Compound & Symmetry & Case & Functional & Remark & Result \\
\hline
diamond cubic Si & Fd-3m & Se on Si's site next to interstitial F, in its lowest form at each charge & r²SCAN & - & lowest principal value of the elastic dipole tensor for q = +1, EF = E_VBM (positive = expansive) 4.2 eV; elastic dipole P_mid (intermediate eigenvalue, positive for outward expansion of the crystal), charge +1, EF = VBM 4.9 eV; largest eigenvalue of the defect force-dipole tensor at charge +1, with the Fermi level at the valence band edge (positive when the defect expands the lattice) 21.6 eV \\
aqueous conversion of [WO(C4H4O6)(OH)(H2O)] (distorted square pyramidal, doublet, ligand bound by 1 alcohol O and 1 carboxyl O, protonated at alcohol O and carboxyl O) to [W(C4H4O6)(OH)3(H2O)] (octahedral, doublet, ligand bound by 1 alcohol O and 1 carboxyl O, protonated at alcohol O and carboxyl O) & - & balanced by liquid water; ligand, in any protonation state: L-tartrate & PBE0-D3(BJ)/SMD//B3LYP-D4 with no outer waters & not checked against measurements & standard-state Gibbs free energy change (25 °C) 19.1 kJ/mol \\
the reaction Mo(PF3)2* → Mo(PF3)* + PF3* on Mo/N-terminated β-Mo2N(001) & - & - & optB88-vdW//rev-vdW-DF2 & this method puts whole depositions too far uphill & reaction energy at infinite separation of the adsorbed species 0.45 eV \\
amorphous mixed oxide of indium, gallium and zinc in the atomic proportions 3:1:1 & - & O atom (of a hydroxyl; neighbours Zn at 2.00 Å (which has 4 O), In at 2.24 Å (5 O), In at 2.52 Å (5 O); H at 0.992 Å; 0.99 Å from the defect) at an O vacancy holding two H (charge +2; as one H on metal and a hydroxyl; the missing O was bonded to 3 In and 1 Zn; nearest metals In at 2.1 Å, In at 2.2 Å, Zn at 2.7 Å, In at 2.7 Å and Zn at 2.9 Å) & HSE06 ΔSCF on r2SCAN geometries & a learned potential made the glass; without the cell's charged background, about 0.2 eV higher per unit of positive charge & oxygen 1s core-level binding energy minus its mean value in the film without defects 1.29 eV \\
the reaction WCl6* → WCl5* + Cl* on Si-terminated tetragonal WSi2(112) precovered with 4.8 I per nm² & - & 1.24 nm² cell & RPBE//rev-vdW-DF2 & the saddle has no imaginary mode on a rigid slab; the layer rearranges into a higher form than its reference, and a lower one may exist; it binds differently on the clean surface & change in transition-state energy from the clean surface, with both energies relative to the gas 2.86 eV \\
the aqueous cleavage of the Si-O bond of Si(OH)3-OSi(OH)3 (a cluster model of SiO2) by water & - & 6 further explicit waters, in pure water, associative path & LC-ωPBE-D3(BJ)/SMD//B3LYP-D4 & this method missed its lab check; in ωB97M-V/SMD it lies below a neighboring minimum, so is no barrier from that side & Gibbs free energy of the first transition state (Si-O bond formation) relative to the separated reactants at 25 °C 41.0 kJ/mol; ΔG(separated reactants → TS2) at 25 °C (H transfer) 58.3 kJ/mol; Gibbs free energy of TS3 (H transfer) relative to the separated reactants at 25 °C 61.0 kJ/mol; ΔG_TS4 relative to the sum of the isolated reactants (Si-O scission, T = 25 °C) 62.8 kJ/mol \\
low-cristobalite SiO2 (101) facet terminated by single silanols at 4.9/nm² & - & surface O atom (bonded to H and Si, and to Ga of the adsorbate; level with the adsorbate-free surface's top heavy atom) beside the adsorbed product of the step O-Ga(NMe2)2* + H → O-Ga(NMe2)* + HNMe2 (earlier: Ga(NMe2)3 monomer binds at O-H and loses NMe2 as HNMe2), coverage 0.61 × 10¹⁴ cm⁻² & r2SCAN+rVV10 & the product may have lower forms & O-H bond distance 0.97 Å; O-Si bond distance 1.67 Å; distance from surface O to the bonded Ga atom of the adsorbate 2.21 Å \\
P21/c monoclinic phase of HfO2 with Ho dopants at 6.25% of cation sites and charge-neutralizing O vacancies at 1.56% of sites & - & fully relaxed, single Hf30Ho2O63 SQS & HSE & not checked against measurements & mean electronic dielectric constant 4.20 \\
thermal ALD of Co on Co(0001) from CoCp(CO)2, then O2, then CH3OH & - & doses: 10 Pa for 2 s then 100 Pa for 10 s then 100 Pa for 10 s, with 5 s purges & a mean-field microkinetic model on r2SCAN+rVV10//rev-vdW-DF2 (worse than guessing on published processes) & this model missed its lab check; the model has no sink for the precursor's carbon, so any that stays limits growth; saturation is unsure, as dense layers rebuild the surface; self-limited growth & net number of Co atoms deposited per unit area per cycle at 300 °C 2.8 atoms/nm²; net number of Co atoms deposited per unit area per cycle at 400 °C 1.0 atoms/nm² \\
ordered Hf0.5Zr0.5O2 & No. 7 & (F_O + Y_Zr) complex, polar orthorhombic phase, Hf and Zr in alternate (001) planes, charge -1, spin 1/2, on the O site with 1 Hf and 2 Zr at a mean 2.11 Å, about C1 symmetry, nucleus: Zr with 7 O at 2.07 to 2.22 Å, 3.33 Å from the atom with the most spin & DD-PBE0 on HSE06 geometries & hardly checked against measurements for such a metal; this charge is never the stable one; much of the isotropic part may be the PAW potential's error; the isotropic part is numerically unsure by about 3 MHz; the orbital term is left out, and may be large; the isotropic part lacks core polarization & ⁹¹Zr isotropic hyperfine coupling constant 20.2 MHz \\
GaAl3P4 & P-43m & Rh on Al's site, an ordered alloy & DD-RSH-CAM & - & closest rhodium–phosphorus distance, charge state -1 2.36 Å; off-center distance of the Rh dopant, charge state -1 0.00 Å; closest rhodium–phosphorus distance, charge state -2 2.34 Å; off-center distance of the Rh dopant, charge state -2 0.18 Å \\
Ga7AlAs8 & F-43m & Cr on Al's site, an ordered alloy & r²SCAN & - & closest chromium–arsenic distance, charge state +1 2.41 Å; off-center distance of the Cr dopant, charge state +1 0.03 Å; closest chromium–arsenic distance, charge state 0 2.45 Å; off-center distance of the Cr dopant, charge state 0 0.03 Å; closest chromium–arsenic distance, charge state -1 2.46 Å; off-center distance of the Cr dopant, charge state -1 0.01 Å \\